DFT results

According to r2SCAN+rVV10//rev-vdW-DF2, RhCl3 adsorbed on Rh(111) precovered with 7.0 CH3 per nm² (1.01 nm² cell) (remark: the same calculation in rev-vdW-DF2 missed its lab check on clean surfaces; an adsorbed state may be short-lived; it may split as it lands; the slab's lower magnetic state isn't used) has a change in adsorption energy relative to the clean surface (positive = weaker binding) of 1.46 eV.

According to optB88-vdW//rev-vdW-DF2, atomic H on acac-precovered Mo(110) (1.7 acac/nm²) (1.75 nm² cell, acac: acetylacetonate) (remark: the same calculation in rev-vdW-DF2 missed its lab check on clean surfaces; the search may have missed a lower arrangement of the layer; the clean surface's cell may differ in width) has a change in adsorption energy relative to the clean surface (positive = weaker binding) of -0.07 eV.